DFT results

| crystal | symmetry | case | method | remark | result |
|---|---|---|---|---|---|
| GaIn2N3 (gallium indium nitride) | P3m1, trigonal | keeping the GaY2N3 lattice | DFT-PBEsol | - | average nearest-neighbor distance 2.116 angstrom; average In-site bond length (4 nearest neighbors) 2.207 angstrom |
| TiC (titanium carbide) | Immm, orthorhombic | keeping the TiB lattice | DFT-PBEsol | - | average nearest-neighbor distance 2.144 angstrom; average C-site bond length (2 nearest neighbors) 2.144 angstrom |
| SnSiO4 | I41md | +1% uniaxial strain along [001], other dimensions held | DFT-PBE | - | average nearest-neighbor distance 1.831 angstrom; minimum first-shell distance around Sn 2.041 angstrom; maximum first-shell Sn–neighbour separation r_max 2.080 angstrom |
| Zn5S3Se2 | R3m | +1.5% shear strain between [11-20] and [1-100] | DFT-PBEsol | - | average nearest-neighbor distance 2.349 angstrom; minimum first-shell distance around S 2.315 angstrom; maximum first-shell S–neighbour separation r_max 2.354 angstrom |
| ordered Ga0.125Al0.875P | Pm, monoclinic | under uniaxial strain of +2% in the [010] direction, other dimensions fixed | DFT-r2SCAN | - | average nearest-neighbor distance 2.379 angstrom; minimum first-shell distance around Ga 2.378 angstrom; maximum first-shell Ga–neighbour separation r_max 2.392 angstrom |
| Bi2Sb4Se6Te3 | - | two-dimensional structure, biaxially strained in plane by -2.4% | DFT-PBE | - | average nearest-neighbor distance 2.873 angstrom; thickness between the outermost atoms 7.454 angstrom; minimum first-shell distance around Te 3.164 angstrom; maximum first-shell Te–neighbour separation r_max 3.230 angstrom |
| WMoO6 | Pmm2 | +1.5% biaxial strain in the (010) plane, other dimensions held | DFT-PBE | - | average nearest-neighbor distance 1.830 angstrom; minimum first-shell distance around Mo 1.714 angstrom; maximum first-shell Mo–neighbour separation r_max 1.939 angstrom |
| Sc2CS | P3m1 | - | DFT-PBEsol | doubtful | average nearest-neighbor distance 2.195 angstrom; c 6.338 angstrom |
| Ta3Ge4Si2 | C222, orthorhombic | under uniaxial strain of +2% in the [001] direction, other dimensions fixed | DFT-r2SCAN | - | average nearest-neighbor distance 2.638 angstrom; minimum first-shell distance around Ta 2.651 angstrom; maximum first-shell Ta–neighbour separation r_max 2.900 angstrom |
| TaRhTe4 (tantalum rhodium telluride) | - | two-dimensional structure | DFT-PBE | - | average nearest-neighbor distance 2.704 angstrom; thickness between the outermost atoms 4.011 angstrom; lattice parameter a 3.778 angstrom; unit-cell edge length b 12.65 angstrom; average Rh-site bond length (8 nearest neighbors) 2.802 angstrom |
| ordered NiSi0.25Ge0.75 | Pmn2_1, orthorhombic | under uniaxial strain of +3% in the [001] direction, other dimensions fixed | DFT (LDA) | - | average nearest-neighbor distance 2.301 angstrom; minimum first-shell distance around Ni 2.253 angstrom; maximum first-shell Ni–neighbour separation r_max 2.856 angstrom |
| ordered Mg0.75Cd0.25O | Pm-3m, cubic | under biaxial strain of +2% in the (001) plane, other dimensions fixed | DFT-PBEsol | - | average nearest-neighbor distance 2.198 angstrom; minimum first-shell distance around O 2.198 angstrom; maximum first-shell O–neighbour separation r_max 2.242 angstrom |
| PbLaTi2O6 | R32 | on the lattice of PbLaFe2O6 | DFT-PBEsol | - | average nearest-neighbor distance 2.031 angstrom; average Ti-site bond length (6 nearest neighbors) 1.923 angstrom |
| SnMoSe4 (tin molybdenum selenide) | - | two-dimensional structure | DFT-PBE | - | average nearest-neighbor distance 2.594 angstrom; thickness between the outermost atoms 3.360 angstrom; lattice parameter a 3.447 angstrom; unit-cell edge length b 6.691 angstrom; average Se-site bond length (3 nearest neighbors) 2.698 angstrom |
| ordered W0.75Mo0.25Si2 | P2/m, monoclinic | under biaxial strain of -3.6% in the (010) plane, other dimensions fixed | DFT-PBEsol | - | average nearest-neighbor distance 2.508 angstrom; minimum first-shell distance around W 2.511 angstrom; maximum first-shell W–neighbour separation r_max 2.587 angstrom |
| NbMoN2 (niobium molybdenum nitride) | P-3m1, trigonal | under biaxial strain of +2% in the (0001) plane, other dimensions fixed | DFT-r2SCAN | - | average nearest-neighbor distance 2.221 angstrom; minimum first-shell distance around N 2.213 angstrom; maximum first-shell N–neighbour separation r_max 2.243 angstrom |
| BiGaS3 | R3c | on the lattice of BiInS3 | DFT-PBEsol | - | average nearest-neighbor distance 2.420 angstrom; average Ga-site bond length (6 nearest neighbors) 2.631 angstrom |
| Mg2AsBr | R3m, rhombohedral | keeping the Mg2AsCl lattice | DFT-PBE | - | average nearest-neighbor distance 2.549 angstrom; average Br-site bond length (4 nearest neighbors) 2.795 angstrom |
| Ag3Bi2 intermetallic | P-3m1, trigonal | - | DFT-PBE | doubtful | average nearest-neighbor distance 2.944 angstrom; lattice parameter a 4.769 angstrom; mean first-shell distance at the Ag site 3.036 angstrom |
| SnSi2 | P-3m1 | on the lattice of GeSi2 | DFT-PBEsol | - | average nearest-neighbor distance 2.342 angstrom; average Sn-site bond length (4 nearest neighbors) 2.593 angstrom |
| TaSnS4 (tantalum tin sulfide) | P2/m, monoclinic | keeping the TaPtS4 lattice | PBE+D3(BJ) | - | average nearest-neighbor distance 2.452 angstrom; average Sn-site bond length (6 nearest neighbors) 2.546 angstrom |
| L21 ScAg2In | - | keeping the ScAg2Al lattice | DFT-PBE | - | average nearest-neighbor distance 2.862 angstrom; average In-site bond length (8 nearest neighbors) 2.862 angstrom |
| BiSbGa2Te6 | Pm, monoclinic | under uniaxial strain of -2.25% in the [010] direction, other dimensions fixed | PBE+D3(BJ) | - | average nearest-neighbor distance 2.872 angstrom; minimum first-shell distance around Te 2.765 angstrom; maximum first-shell Te–neighbour separation r_max 3.180 angstrom |
| YAg2 intermetallic | I4/mmm, tetragonal | keeping the ScAg2 lattice | DFT-PBE | - | average nearest-neighbor distance 2.907 angstrom; average Y-site bond length (10 nearest neighbors) 2.954 angstrom |